Simulation summary

Within r2SCAN meta-GGA, the (10-13) surface of NaAgF2 in P63/mmc is found to have a surface energy of 0.55 J/m².
Within r2SCAN meta-GGA, CMn4Os2Zn2(112) surface in P4/mmm, no. 123 is found to have a surface energy of 2.02 J/m².
Within r2SCAN+rVV10, quaternary Heusler CoFeRuSi(331) surface is found to have a surface energy of 2.85 J/m².
Within r2SCAN meta-GGA, Ag12Au17(110) surface in I-43m, no. 217 (remark: perhaps lowered by a distortion) is found to have a surface energy of 0.91 J/m².
Within r2SCAN+rVV10, the (001) surface of HgMnTe in P4/nmm is found to have a surface energy of 0.19 J/m².
Co9NaSi4(112) surface in I4/mcm, no. 140 was studied in r2SCAN meta-GGA, where its surface energy equals 2.00 J/m².
CCs4I3(10-14) surface in R-3m, no. 166 was studied in r2SCAN meta-GGA, where its surface energy equals 0.14 J/m².
Within r2SCAN meta-GGA, Co4GeMn2Si(112) surface in P4/mmm, no. 123 is found to have a surface energy of 2.22 J/m².
Within r2SCAN meta-GGA, La3Mn2N6(112) surface in I4/mmm, no. 139 is found to have a surface energy of 1.05 J/m².
OZr3(100) surface in Cmmm, no. 65 was studied in r2SCAN meta-GGA, where its surface energy equals 1.86 J/m².
Within r2SCAN meta-GGA, S4Sc2Yb(101) surface in Pnma, no. 62 is found to have a surface energy of 0.71 J/m².
NbO5P(001) surface in C2/m, no. 12 was studied in r2SCAN meta-GGA, where its surface energy equals 0.38 J/m².
Within r2SCAN meta-GGA, Ca2CuFeO3S(001) surface in P4/nmm, no. 129 is found to have a surface energy of 0.93 J/m².
Within r2SCAN+rVV10, the (01-2) surface of C42H22O2N6S8 in P-1 is found to have a surface energy of 0.16 J/m².
Within r2SCAN meta-GGA, BC2CsO6(101) surface in I-42d, no. 122 is found to have a surface energy of 0.41 J/m².
BiCdLi(100) surface in Pnma, no. 62 was studied in r2SCAN+D4, where its surface energy equals 0.35 J/m².
Within r2SCAN meta-GGA, the (011) surface of BaTiS3 in Pnma is found to have a surface energy of 0.31 J/m².
Si2Te(010) surface in Cmcm, no. 63 was studied in r2SCAN+rVV10, where its surface energy equals 0.17 J/m².
CoFe6Rh2(219) surface in I4/mmm, no. 139 was studied in r2SCAN meta-GGA, where its surface energy equals 2.65 J/m².
Within r2SCAN meta-GGA, Li5SbSe(0001) surface in P63/mmc, no. 194 is found to have a surface energy of 0.35 J/m².
Co4Ge4Mo3Zn(101) surface in I-42m, no. 121 (no spin) was studied in r2SCAN+rVV10 (remark: may be polar), where its surface energy equals 2.69 J/m².
Within r2SCAN+rVV10, ε-InSe(0001) surface in P-6m2, no. 187 is found to have a surface energy of 0.13 J/m².
Within r2SCAN meta-GGA, Be4KP3(102) surface in P4/mmm, no. 123 is found to have a surface energy of 0.50 J/m².
Within r2SCAN meta-GGA, Fe3IrO6(3-1-21) surface in R-3, no. 148 (remark: may be polar) is found to have a surface energy of 1.31 J/m².
NiSi4Zr4(114) surface in C2/m, no. 12 (no spin) was studied in r2SCAN meta-GGA, where its surface energy equals 1.90 J/m².
Within r2SCAN+rVV10, C13Sb2H2Br6(019) surface in P-1, no. 2 is found to have a surface energy of 0.15 J/m².
The (010) surface of Y2Rh3AuHg2 in Cmmm was studied in r2SCAN+rVV10, where its surface energy equals 1.67 J/m².
Within r2SCAN meta-GGA, CrN(20-21) surface in P-6m2, no. 187 is found to have a surface energy of 1.56 J/m².
Within r2SCAN+rVV10, Lu3O6Rh(012) surface in P21/c, no. 14 (remark: may be polar) is found to have a surface energy of 1.98 J/m².
Within r2SCAN meta-GGA, Fe2Ga9RuSc3(001) surface in P4/mmm, no. 123 is found to have a surface energy of 1.58 J/m².
MnN2W(10-10) surface in P63/mmc, no. 194 was studied in r2SCAN meta-GGA (remark: perhaps lowered by a distortion), where its surface energy equals 2.45 J/m².
Within r2SCAN meta-GGA, Cd2O7Ru2(311) surface in Fd-3m, no. 227 (remark: may be polar) is found to have a surface energy of 1.49 J/m².